Relaxed structures from a DFT study of CHCCCHCCHO adsorbed on Ir(100)

They can include metastable forms and reference structures, such as a clean host or a free molecule. Learned potentials proposed many of the starting structures, and made any amorphous part.

A slab (C6H3Ir80O), relaxed in rev-vdW-DF2 with the first 48 atoms held:
90
Lattice="10.9144 0 0 0 10.9144 0 0 0 25" pbc="T T F"
Ir 0 0 6
Ir 2.729 0 6
Ir 5.457 0 6
Ir 8.186 0 6
Ir 0 2.729 6
Ir 2.729 2.729 6
Ir 5.457 2.729 6
Ir 8.186 2.729 6
Ir 0 5.457 6
Ir 2.729 5.457 6
Ir 5.457 5.457 6
Ir 8.186 5.457 6
Ir 0 8.186 6
Ir 2.729 8.186 6
Ir 5.457 8.186 6
Ir 8.186 8.186 6
Ir 1.364 1.364 7.929
Ir 4.093 1.364 7.929
Ir 6.822 1.364 7.929
Ir 9.55 1.364 7.929
Ir 1.364 4.093 7.929
Ir 4.093 4.093 7.929
Ir 6.822 4.093 7.929
Ir 9.55 4.093 7.929
Ir 1.364 6.822 7.929
Ir 4.093 6.822 7.929
Ir 6.822 6.822 7.929
Ir 9.55 6.822 7.929
Ir 1.364 9.55 7.929
Ir 4.093 9.55 7.929
Ir 6.822 9.55 7.929
Ir 9.55 9.55 7.929
Ir 0 0 9.859
Ir 2.729 0 9.859
Ir 5.457 0 9.859
Ir 8.186 0 9.859
Ir 0 2.729 9.859
Ir 2.729 2.729 9.859
Ir 5.457 2.729 9.859
Ir 8.186 2.729 9.859
Ir 0 5.457 9.859
Ir 2.729 5.457 9.859
Ir 5.457 5.457 9.859
Ir 8.186 5.457 9.859
Ir 0 8.186 9.859
Ir 2.729 8.186 9.859
Ir 5.457 8.186 9.859
Ir 8.186 8.186 9.859
Ir 1.36 1.373 11.829
Ir 4.079 1.352 11.835
Ir 6.822 1.36 11.796
Ir 9.555 1.37 11.806
Ir 1.36 4.091 11.82
Ir 4.09 4.072 11.821
Ir 6.824 4.102 11.802
Ir 9.559 4.083 11.819
Ir 1.361 6.827 11.806
Ir 4.099 6.827 11.814
Ir 6.826 6.82 11.817
Ir 9.55 6.818 11.814
Ir 6.827 9.545 11.809
Ir 9.557 9.543 11.815
Ir 1.359 9.566 11.818
Ir 4.087 9.559 11.828
Ir 8.176 0.003 13.629
Ir 5.502 2.727 13.633
Ir 8.161 2.73 13.63
Ir 5.468 5.452 13.635
Ir 8.185 5.453 13.636
Ir 5.478 8.182 13.636
Ir 8.187 8.183 13.635
Ir 5.5 10.91 13.64
Ir 10.821 0.032 13.694
Ir 10.81 2.731 13.689
Ir 2.845 2.765 13.7
Ir 2.75 5.438 13.678
Ir 10.897 5.45 13.692
Ir 2.788 8.16 13.732
Ir 2.839 0.017 13.761
Ir 10.863 8.24 13.764
C 1.439 7.271 15.146
C 1.262 0.157 15.215
C 1.376 5.864 15.212
O 1.37 2.595 15.269
C 1.283 8.619 15.273
C 1.891 1.394 15.59
C 1.861 9.853 15.708
H 1.354 5.313 16.16
H 2.626 1.437 16.405
H 2.587 9.851 16.529

A slab (C6H3Ir80O), relaxed in rev-vdW-DF2 with the first 48 atoms held:
90
Lattice="10.9144 0 0 0 10.9144 0 0 0 25" pbc="T T F"
Ir 0 0 6
Ir 2.729 0 6
Ir 5.457 0 6
Ir 8.186 0 6
Ir 0 2.729 6
Ir 2.729 2.729 6
Ir 5.457 2.729 6
Ir 8.186 2.729 6
Ir 0 5.457 6
Ir 2.729 5.457 6
Ir 5.457 5.457 6
Ir 8.186 5.457 6
Ir 0 8.186 6
Ir 2.729 8.186 6
Ir 5.457 8.186 6
Ir 8.186 8.186 6
Ir 1.364 1.364 7.929
Ir 4.093 1.364 7.929
Ir 6.822 1.364 7.929
Ir 9.55 1.364 7.929
Ir 1.364 4.093 7.929
Ir 4.093 4.093 7.929
Ir 6.822 4.093 7.929
Ir 9.55 4.093 7.929
Ir 1.364 6.822 7.929
Ir 4.093 6.822 7.929
Ir 6.822 6.822 7.929
Ir 9.55 6.822 7.929
Ir 1.364 9.55 7.929
Ir 4.093 9.55 7.929
Ir 6.822 9.55 7.929
Ir 9.55 9.55 7.929
Ir 0 0 9.859
Ir 2.729 0 9.859
Ir 5.457 0 9.859
Ir 8.186 0 9.859
Ir 0 2.729 9.859
Ir 2.729 2.729 9.859
Ir 5.457 2.729 9.859
Ir 8.186 2.729 9.859
Ir 0 5.457 9.859
Ir 2.729 5.457 9.859
Ir 5.457 5.457 9.859
Ir 8.186 5.457 9.859
Ir 0 8.186 9.859
Ir 2.729 8.186 9.859
Ir 5.457 8.186 9.859
Ir 8.186 8.186 9.859
Ir 1.367 1.37 11.806
Ir 4.093 1.362 11.814
Ir 6.817 1.363 11.817
Ir 9.544 1.369 11.813
Ir 1.369 4.109 11.818
Ir 4.086 4.086 11.815
Ir 6.816 4.087 11.809
Ir 9.556 4.101 11.827
Ir 1.369 6.831 11.83
Ir 4.088 6.828 11.806
Ir 6.821 6.817 11.796
Ir 9.564 6.809 11.836
Ir 1.369 9.548 11.82
Ir 4.084 9.541 11.818
Ir 9.553 9.53 11.821
Ir 6.819 9.559 11.802
Ir 5.456 2.726 13.635
Ir 8.165 2.725 13.635
Ir 5.467 5.46 13.629
Ir 8.143 5.452 13.639
Ir 5.483 8.188 13.63
Ir 8.142 8.184 13.633
Ir 5.458 10.91 13.636
Ir 8.175 10.91 13.635
Ir 10.855 2.703 13.73
Ir 2.823 5.49 13.695
Ir 2.834 8.188 13.688
Ir 10.798 8.221 13.7
Ir 2.746 10.907 13.692
Ir 10.894 10.895 13.678
Ir 2.779 2.784 13.765
Ir 10.803 5.473 13.761
C 1.293 1.817 15.146
C 1.355 0.41 15.212
C 1.466 5.617 15.215
C 1.442 3.165 15.273
O 1.36 8.056 15.269
C 0.837 6.856 15.588
C 0.865 4.4 15.708
H 1.375 10.773 16.16
H 0.101 6.9 16.403
H 0.14 4.399 16.53

A slab (C6H3Ir80O), relaxed in rev-vdW-DF2 with the first 48 atoms held:
90
Lattice="10.9144 0 0 0 10.9144 0 0 0 25" pbc="T T F"
Ir 0 0 6
Ir 2.729 0 6
Ir 5.457 0 6
Ir 8.186 0 6
Ir 0 2.729 6
Ir 2.729 2.729 6
Ir 5.457 2.729 6
Ir 8.186 2.729 6
Ir 0 5.457 6
Ir 2.729 5.457 6
Ir 5.457 5.457 6
Ir 8.186 5.457 6
Ir 0 8.186 6
Ir 2.729 8.186 6
Ir 5.457 8.186 6
Ir 8.186 8.186 6
Ir 1.364 1.364 7.929
Ir 4.093 1.364 7.929
Ir 6.822 1.364 7.929
Ir 9.55 1.364 7.929
Ir 1.364 4.093 7.929
Ir 4.093 4.093 7.929
Ir 6.822 4.093 7.929
Ir 9.55 4.093 7.929
Ir 1.364 6.822 7.929
Ir 4.093 6.822 7.929
Ir 6.822 6.822 7.929
Ir 9.55 6.822 7.929
Ir 1.364 9.55 7.929
Ir 4.093 9.55 7.929
Ir 6.822 9.55 7.929
Ir 9.55 9.55 7.929
Ir 0 0 9.859
Ir 2.729 0 9.859
Ir 5.457 0 9.859
Ir 8.186 0 9.859
Ir 0 2.729 9.859
Ir 2.729 2.729 9.859
Ir 5.457 2.729 9.859
Ir 8.186 2.729 9.859
Ir 0 5.457 9.859
Ir 2.729 5.457 9.859
Ir 5.457 5.457 9.859
Ir 8.186 5.457 9.859
Ir 0 8.186 9.859
Ir 2.729 8.186 9.859
Ir 5.457 8.186 9.859
Ir 8.186 8.186 9.859
Ir 1.365 1.373 11.814
Ir 4.109 1.384 11.795
Ir 6.836 1.363 11.807
Ir 9.577 1.36 11.849
Ir 1.368 4.085 11.843
Ir 4.091 4.096 11.822
Ir 6.821 4.099 11.812
Ir 9.56 4.073 11.835
Ir 1.365 6.826 11.81
Ir 4.085 6.82 11.824
Ir 6.81 6.822 11.818
Ir 9.539 6.814 11.806
Ir 4.103 9.532 11.797
Ir 6.82 9.545 11.812
Ir 9.547 9.549 11.798
Ir 1.367 9.559 11.803
Ir 2.838 0.025 13.624
Ir 5.475 0.005 13.621
Ir 5.462 2.729 13.639
Ir 8.155 2.73 13.643
Ir 5.447 5.453 13.64
Ir 8.178 5.456 13.637
Ir 5.448 8.188 13.637
Ir 8.171 8.183 13.629
Ir 8.184 10.909 13.637
Ir 2.731 2.682 13.709
Ir 10.86 2.747 13.729
Ir 2.722 5.46 13.722
Ir 10.908 5.467 13.689
Ir 10.846 8.187 13.705
Ir 10.864 0.003 13.76
Ir 2.751 8.254 13.785
C 1.564 0.349 15.133
C 1.338 6.013 15.228
C 1.315 7.438 15.177
C 1.343 8.8 15.239
C 1.719 1.784 15.554
O 0.599 2.536 15.65
C 0.898 10.118 15.697
H 1.314 5.469 16.182
H 2.45 1.966 16.361
H 0.249 10.181 16.578

A slab (C6H3Ir80O), relaxed in rev-vdW-DF2 with the first 48 atoms held:
90
Lattice="10.9144 0 0 0 10.9144 0 0 0 25" pbc="T T F"
Ir 0 0 6
Ir 2.729 0 6
Ir 5.457 0 6
Ir 8.186 0 6
Ir 0 2.729 6
Ir 2.729 2.729 6
Ir 5.457 2.729 6
Ir 8.186 2.729 6
Ir 0 5.457 6
Ir 2.729 5.457 6
Ir 5.457 5.457 6
Ir 8.186 5.457 6
Ir 0 8.186 6
Ir 2.729 8.186 6
Ir 5.457 8.186 6
Ir 8.186 8.186 6
Ir 1.364 1.364 7.929
Ir 4.093 1.364 7.929
Ir 6.822 1.364 7.929
Ir 9.55 1.364 7.929
Ir 1.364 4.093 7.929
Ir 4.093 4.093 7.929
Ir 6.822 4.093 7.929
Ir 9.55 4.093 7.929
Ir 1.364 6.822 7.929
Ir 4.093 6.822 7.929
Ir 6.822 6.822 7.929
Ir 9.55 6.822 7.929
Ir 1.364 9.55 7.929
Ir 4.093 9.55 7.929
Ir 6.822 9.55 7.929
Ir 9.55 9.55 7.929
Ir 0 0 9.859
Ir 2.729 0 9.859
Ir 5.457 0 9.859
Ir 8.186 0 9.859
Ir 0 2.729 9.859
Ir 2.729 2.729 9.859
Ir 5.457 2.729 9.859
Ir 8.186 2.729 9.859
Ir 0 5.457 9.859
Ir 2.729 5.457 9.859
Ir 5.457 5.457 9.859
Ir 8.186 5.457 9.859
Ir 0 8.186 9.859
Ir 2.729 8.186 9.859
Ir 5.457 8.186 9.859
Ir 8.186 8.186 9.859
Ir 1.363 1.373 11.817
Ir 4.086 1.372 11.81
Ir 6.817 1.357 11.798
Ir 9.559 1.357 11.802
Ir 1.368 4.093 11.816
Ir 4.101 4.106 11.826
Ir 6.838 4.092 11.809
Ir 9.543 4.097 11.82
Ir 1.371 6.82 11.807
Ir 4.108 6.827 11.817
Ir 6.833 6.82 11.829
Ir 9.549 6.822 11.822
Ir 6.801 9.53 11.831
Ir 9.527 9.541 11.821
Ir 1.359 9.556 11.81
Ir 4.081 9.554 11.807
Ir 2.721 0.022 13.632
Ir 5.446 0.023 13.633
Ir 8.182 0.02 13.633
Ir 10.908 0.005 13.634
Ir 2.73 2.736 13.637
Ir 5.464 2.707 13.629
Ir 8.189 2.681 13.63
Ir 10.912 2.724 13.636
Ir 8.226 5.327 13.697
Ir 0.007 5.441 13.692
Ir 5.487 5.357 13.706
Ir 10.886 8.206 13.684
Ir 2.707 8.258 13.725
Ir 8.186 8.273 13.697
Ir 2.785 5.433 13.774
Ir 5.482 8.29 13.751
C 1.83 6.885 15.147
C 0.42 6.831 15.213
C 5.627 6.818 15.173
C 3.182 6.796 15.273
O 8.054 6.761 15.279
C 6.853 6.265 15.634
C 4.421 7.329 15.755
H 10.787 6.817 16.163
H 6.889 5.553 16.467
H 4.435 7.997 16.623
